Calculated properties

Within PBEsol on HSE06 geometries, the yttrium–scandium complex (YZr–ScZr) in monoclinic zirconium(IV) oxide in P2$_{1}$/c (charge -1, spin 1/2, about C1 symmetry, nucleus: O with 3 Zr at 2.06 to 2.18 Å, 2.68 Å from the atom with the most spin) (remark: this charge is never the stable one) is found to have an isotropic ¹⁷O hyperfine coupling a of -6.92 MHz, an axial ¹⁷O hyperfine coupling b (A∥ = a + 2b) of -13.7 MHz, a quadrupole coupling eQVzz/h of ¹⁷O of 1.08 MHz and a net spin on the atom (in its Voronoi cell) of 0.088 electrons. Within rev-vdW-DF2//r²SCAN+rVV10, the ligand transfer O* + Hacac → O-H* + acac*, which hands acac to a top Sc atom (originally bonded to 5 O) on bare (111) facet of bixbyite-structured Sc$_{2}$O$_{3}$ (1.67 nm^2 surface supercell) (remark: not checked against measurements) is found to have an adsorption energy before reaction (negative if bound) of -1.30 eV, a reaction energy (from the separated reactants to the product) of -1.85 eV and a reaction energy (from the separated reactants to the product, in the surface's lowest form found) of -2.20 eV. Within BEEF-vdW on rescaled rev-vdW-DF2 geometries, inward transport of sulfur atoms at the (0001)-oriented ruthenium surface (areal density 1.7 S nm⁻², inward hop from the lowest-energy on-surface site to the lowest-energy site between 2.15 and 4.3 Å deep) (remark: not checked against measurements; the saddle leads to a state with a displaced host atom) is found to have an overall barrier (without zero-point energy) of 6.45 eV. The Cl-N pair (Cl on Mo's site and interstitial N) in Mo in Im-3m (108-site supercell, 2.41 Å apart, sharing no host neighbours, N beside 5 Mo) was studied in RPBE on rescaled r²SCAN geometries (remark: not checked against measurements; the interaction reaches far, so further shells and periodic images may matter), where its binding energy (positive if they attract) equals 1.101 eV.